First-principles data

We ran HISS on a neutral O interstitial in Ca2PdCuP2 [P-6m2] (24-atom cell) and found that its mean density of states in a window of roughly ±0.4 eV centred on EF is 0.157 states/eV per atom.